DFT results

According to r2SCAN, Y3InAs2Te2 (P63/mmc) has an incompressibility of 48 GPa. According to r2SCAN+rVV10, ordered In0.5Al0.5Sb (P-4m2) has an incompressibility of 52 GPa. At the r2SCAN level, HgAl4 (P21/m) shows an incompressibility of 57 GPa. At the r2SCAN level, Zr2CS2 (P-3m1) shows an incompressibility of 42 GPa. According to r2SCAN, Ba2Pt (P-3m1) has an incompressibility of 15 GPa. According to r2SCAN, B33 HfPt has an incompressibility of 190 GPa. According to r2SCAN, Hf3CoSi3 (hafnium cobalt silicide) (C2/m) has an incompressibility of 169 GPa. At the r2SCAN+rVV10 level, LiCuCdSiSe2S2 (C2) shows an incompressibility of 56 GPa. At the r2SCAN level, CoGaAl2 (Cmcm) shows an incompressibility of 120 GPa. At the r2SCAN level, Bi2Ni2O7 (Fd-3m) shows an incompressibility of 179 GPa. According to r2SCAN, K2NaLa2V3O12 (C2/c) has an incompressibility of 41 GPa. According to r2SCAN, intermetallic Ta2ReFeAl2 (Cmcm) has an incompressibility of 205 GPa. According to r2SCAN, Mo6ZnGa5C3 (molybdenum zinc gallium carbide) (Cmc2_1) has an incompressibility of 161 GPa. According to r2SCAN, BiSiAsO5 (Cc) has an incompressibility of 64 GPa. According to r2SCAN, Th3SbN3 (C2/m) has an incompressibility of 112 GPa. According to r2SCAN, ordered Mg0.8Zn0.2O (I4/m) has an incompressibility of 172 GPa. According to r2SCAN+rVV10, In4GaAs5 (R3m) has an incompressibility of 62 GPa. According to PBEsol, Hf3Tl2GaB3 (hafnium thallium gallium boride) (P321) has an incompressibility of 127 GPa. According to r2SCAN, ordered Ba0.5Sr0.5Ca2Ru4Si4 (P4mm) has an incompressibility of 49 GPa. According to r2SCAN, FeAl3 (iron trialuminide) (P4_2/mnm) has an incompressibility of 121 GPa. At the r2SCAN level, ScIrS3 (scandium iridium sulfide) (R-3) shows an incompressibility of 117 GPa. According to r2SCAN, ordered Cs0.25K0.25Li0.5MnAs (P4mm) has an incompressibility of 23 GPa. At the r2SCAN level, intermetallic Fe2Co4ZnAl (P4/mmm) shows an incompressibility of 182 GPa. At the r2SCAN+D4 level, GaGeH3CO3 (P-1) shows an incompressibility of 15 GPa.